| Formula | System | Theory | Remark | Result |
|---|---|---|---|---|
| adsorbate-free (111) surface of CoSi<sub>2</sub> with Si/Co/Si as its top three atomic layers | C atom (bonded to 2 H, N and C; one of 2 alike) of intact adsorbed SiH3(NEt2), coverage = 0.91/nm2 | RPBE ΔSCF on r2SCAN+rVV10 geometries | not checked against measurements; at best metastable, as a reacted form is lower | core-level C 1s binding-energy shift (relative to C bonded to 2 H, N and C in gaseous SiH3(NEt2), after adding the adsorbate-free surface's work function) -0.56 eV |
| RuCl(CO)₃ + HCl abstraction channel of the gas-phase H + RuCl₂(CO)₃ reaction | - | PW6B95-D3(BJ)//ωB97X-D3(BJ) | the same calculation in ωB97M-V missed its lab check on activation energies | enthalpy of activation at 298 K (doublet pathway, from separated reactants) -94.8 kJ mol⁻¹ |
| amorphous SiBCN with 8% H (modelled as Si28B24N54C8H10) | one H2O molecule | rev-vdW-DF2 on r2SCAN+rVV10 geometries | not checked against measurements; the glass is a bond-switching model; for the intact gas, which may also react with the glass | E(host + gas) − E(host) − E(free gas) at the most stable site (median of 5 cells) -0.84 eV |
| methyl-functionalized amorphous SiO<sub>2</sub> (model of SiOCH) with 2.8 Si-CH<sub>3</sub>/nm² and 1.4 OH/nm² | bis(ethylcyclopentadienyl)ruthenium adsorbed on a full inhibitor layer of benzoic acid (bound by PhCOOH + OH* → C7H5O2* + H2O; 0.7 per nm²), 1.45 nm² of surface per supercell | HSE06-D3(BJ)//r2SCAN+rVV10 | not checked against measurements; one patch of a glass that a learned potential made; the slab may have a lower form | adsorption energy of the intact molecule, negative when bound -0.92 eV |